amorphous gallium-zinc oxide (1:5 Ga:Zn), Zn atom (bonded to 4 O at 1.93 to 2.15 Å), undefected host, quenched structure no. 4 | HSE06 on r2SCAN geometries (remark: such values missed their lab check; a learned potential made the glass) | ⁶⁷Zn quadrupole coupling C_Q (eQV_zz/h) -21.3 MHz
amorphous In-Zn oxide (In:Zn = 1:5), Zn atom (bonded to 4 O; 3.54 Å from the defect) at two interstitial H from a split H2 (charge 0; as one H on metal and a hydroxyl; the metals nearest to either H are Zn at 1.7 Å, Zn at 1.7 Å, Zn at 2.3 Å, Zn at 2.4 Å and Zn at 2.6 Å) | HSE06 on r2SCAN geometries (remark: such values missed their lab check; a learned potential made the glass) | ⁶⁷Zn quadrupole coupling C_Q (eQV_zz/h) -16.3 MHz
amorphous gallium-zinc oxide (1:2 Ga:Zn), Zn atom (neighbours O at 1.92, 1.96 and 2.00 Å; H at 1.65 Å; nearest metal Zn at 2.62 Å; 1.65 Å from the defect) at an O vacancy holding one H (charge +1; as H on metal; the missing O was bonded to 1 Ga and 3 Zn; nearest metals Zn at 1.8 Å, Zn at 1.9 Å, Zn at 2.8 Å, Ga at 3.0 Å and Zn at 3.2 Å) | DFT (r2SCAN) (remark: such values missed their lab check; a learned potential made the glass; includes a lasting rearrangement of the glass) | ⁶⁷Zn quadrupole coupling C_Q (eQV_zz/h) 13.0 MHz | quadrupole asymmetry parameter η 0.18
amorphous In-Ga-Zn-O (In:Ga:Zn = 1:3:6), Zn atom (bonded to 4 O; 2.63 Å from the defect) at interstitial H (charge -1; as H on metal; nearest metals Zn at 1.6 Å, In at 2.2 Å, Zn at 2.6 Å, Ga at 2.7 Å and Ga at 3.1 Å) | DFT (r2SCAN) (remark: such values missed their lab check; a learned potential made the glass; usually not the lowest form at this charge; includes a lasting rearrangement of the glass) | ⁶⁷Zn quadrupole coupling C_Q (eQV_zz/h) -23.8 MHz | quadrupole asymmetry parameter η 0.50